Q: What does r²SCAN+rVV10 give for BaRuCl₆ in C2/c?
A: The average second-order on-site IFC of Ba atoms is 65 N/m, the average second-order on-site IFC of Ru atoms is 306 N/m and the average second-order on-site IFC of Cl atoms is 87 N/m.

Task: estimate the r²SCAN + spin-orbit coupling result for ZrS₃ in Cmcm (remark: The undoped crystal's own electrons and holes change the coefficient by 10 μV/K or more up to 10¹⁸ per cm³ at 900 K, and the second set's often at heavier doping and lower temperature too. Those values hang on the gap, and on giving electrons and holes the same relaxation time. r2SCAN usually makes a gap too narrow. HSE06 gives these bands a gap of 1.82 eV).
Answer: undoped electrical conductivity over relaxation time along the a axis at 900 K 0.0022 ×10¹⁸ per Ω m s, σb/τ (undoped, 900 K) 0.00042 ×10¹⁸ per Ω m s and c-axis electrical conductivity per relaxation time σ/τ of the undoped material at 900 K 0.0083 ×10¹⁸ per Ω m s